{"compound": "monoclinic ZrO₂", "system": "Ga_Zr–Va_O center, charge 0, spin 1/2, on the O site with 3 Zr at a mean 2.09 Å, about C1 symmetry, nucleus: Zr with 6 O at 2.04 to 2.26 Å, with the most spin", "method": "PBEsol on HSE06 geometries", "remark": "hardly checked against measurements for such a metal; this charge is never the stable one; much of the isotropic part may be the PAW potential's error; the isotropic part is numerically unsure by about 3 MHz; the orbital term is left out, and may be large; the isotropic part lacks core polarization", "a_iso(⁹¹Zr) [MHz]": -73.8}
{"compound": "ordered Hf₀.₅Zr₀.₅O₂", "space_group": "Pc, monoclinic", "system": "Mg_Hf–Ta_Hf center, polar orthorhombic phase, Hf and Zr in alternate (001) planes, charge -2, spin 1/2, about C1 symmetry, nucleus: Zr with 7 O at 2.04 to 2.27 Å, 3.41 Å from the atom with the most spin", "method": "PBEsol on HSE06 geometries", "remark": "hardly checked against measurements for such a metal; the isotropic part is numerically unsure by about 3 MHz; the isotropic part lacks core polarization", "a_iso(⁹¹Zr) [MHz]": -6.43}